Computed values

| Crystal | Case | Theory | Remark | Transition level below conduction band (0/-2) [eV] |
|---|---|---|---|---|
| O at an interstitial site in low-density amorphous InGaZnO4, ρ = 4.75 g cm⁻³ | local structure when q = 0: peroxide unit, one O bound to Zn/In at 2.01/2.25 Å, the other to Ga/In at 1.90/2.27 Å | r2SCAN | a learned potential made the glass; not checked against measurements, and a related check on crystals missed; the RPA puts such levels lower in energy; one site in one model | 0.86 |